DFT results

Pb4Cd2Se4TeS in Amm2
functional: MACE-MPA-0 (machine-learned potential)
formation energy: -0.5 eV per atom

orthorhombic HfMoO$_4$ in Cmmm, no. 65
functional: DFT-PBEsol
formation energy: -2.7 eV per atom

fluorite-type SiO$_2$
functional: DFT-PBEsol
formation energy: -1.8 eV per atom
expt.: SiO2 (trigonal, P3121): formation enthalpy -910.86 kJ/mol, or -3.1468 eV/atom (298 K)

hexagonal Sc$_2$GaAlO$_6$ in P$\bar{6}$m2, no. 187
functional: DFT (r2SCAN)
remark: doubtful: it includes the strain energy of another functional's geometry
formation energy: -3.3 eV per atom

cubic In$_3$Te$_4$ in Fd$\bar{3}$m, no. 227
functional: PBE+D3(BJ)
remark: doubtful: it includes the strain energy of another functional's geometry
formation energy: -0.2 eV per atom

trigonal VCrRu$_2$N$_4$ in P3m1, no. 156
functional: SevenNet-l3i5 (machine-learned potential)
remark: doubtful: it relaxed to a cell whose proportions differ from the given one's by over 8%
formation energy: -0.1 eV per atom

orthorhombic Mn$_4$OF$_6$ in Ccce, no. 68
functional: PBE+U
formation energy: -2.8 eV per atom

KLuIrO4 in I4mm
functional: vdW-DF-cx
formation energy: -1.9 eV per atom